Simulation summary

- TaMn4PtC2 (space group Immm): DFT (r2SCAN) density of states within about 0.2 eV of the Fermi level 0.547 states/eV per atom, spin polarisation near the Fermi level -10.01 %, largest spin moment on one atom 1.534 μB
- orthorhombic Au₃Ta (space group #59), at the lattice parameters of ZrAu₃: DFT (r2SCAN) density of states within about 0.2 eV of the Fermi level 0.355 states/eV per atom, shear modulus (Hill average) 46.40 GPa, Young's modulus (Hill average) 125.1 GPa, Poisson's ratio (Hill average) 0.348, longitudinal speed of sound in a polycrystal 3.366 km/s, transverse speed of sound in a polycrystal 1.626 km/s
- monoclinic SnPd₂SbBi₂ (space group #8): DFT-PBEsol (remark: doubtful) density of states within about 0.2 eV of the Fermi level 0.473 states/eV per atom
- tetragonal ordered SrMg₀.₅Hg₀.₅As₂ (space group #119): DFT-PBEsol density of states within about 0.2 eV of the Fermi level 0.166 states/eV per atom
- orthorhombic Al₂Pt₂CoCrTi₂ (space group #47), ε_[100] = +1.5%, uniaxial: DFT (r2SCAN) (remark: doubtful) density of states within about 0.2 eV of the Fermi level 0.330 states/eV per atom, spin polarisation near the Fermi level 93.33 %, largest spin moment on one atom 1.511 μB
- monoclinic Sn₂NbS₃Te₂Se (space group #8): rVV10 density of states within about 0.2 eV of the Fermi level 0.319 states/eV per atom
- Y4HfRh5 (space group P4/mmm), +0.5% uniaxial strain along [001]: HLE17 density of states within about 0.2 eV of the Fermi level 0.504 states/eV per atom
- Sc4Co (space group I4/m): DFT (r2SCAN) density of states within about 0.2 eV of the Fermi level 1.110 states/eV per atom
- tetragonal PbPd₅As (space group #123), (001) in-plane biaxial strain of -0.8%: AM05 (remark: doubtful) density of states within about 0.2 eV of the Fermi level 0.409 states/eV per atom
- monoclinic TaMgO₂ (space group #12): DFT (r2SCAN) density of states within about 0.2 eV of the Fermi level 0.204 states/eV per atom, mean Fermi velocity 7.150 10⁵ m/s
- orthorhombic VTa₇ (space group #47): DFT (r2SCAN) density of states within about 0.2 eV of the Fermi level 1.334 states/eV per atom
- Np (space group Im-3m): WC density of states within about 0.2 eV of the Fermi level 3.301 states/eV per atom, mean Fermi velocity 2.930 10⁵ m/s
- tetragonal Ag₂CaSi₂ (space group #139), (100) in-plane biaxial strain of +1.2%: vdW-DF-C09 density of states within about 0.2 eV of the Fermi level 0.282 states/eV per atom, energy relative to the unstrained cell 2.887 meV/atom, mean in-plane stress, positive in tension 1.920 GPa
- ErIrSi3 (space group I4mm): MGGAC density of states within about 0.2 eV of the Fermi level 1.092 states/eV per atom, spin polarisation near the Fermi level -79.70 %, largest spin moment on one atom 2.629 μB
- trigonal Al₂Zn₂MgCa (space group #164): DFT-PBEsol density of states within about 0.2 eV of the Fermi level 0.382 states/eV per atom
- tetragonal ditantalum boride (space group #140), +3% strain along [100], no Poisson relaxation: DFT (r2SCAN) density of states within about 0.2 eV of the Fermi level 0.447 states/eV per atom, energy relative to the unstrained cell 18.75 meV/atom, uniaxial stress, positive in tension 14.20 GPa